At the r2SCAN + harmonic transition-state theory level, P migration by the interstitial mechanism in Al in Fm-3m (under 1 bar of P2, as if the solution stayed dilute and no compound formed) (remark: not checked against measurements; the barrier differs much at the rougher settings that chose the path) shows a base-10 logarithm of the permeability in atoms per meter per second at 100 °C of -8.8, a base-10 logarithm of the permeability in atoms per meter per second at 400 °C of 2.8 and a base-10 logarithm of the permeability in atoms per meter per second at 800 °C of 8.3.